Simulation summary

- SSb₂Te₂ (space group C2/m): r2SCAN+D3(BJ) E_form -0.19 eV/atom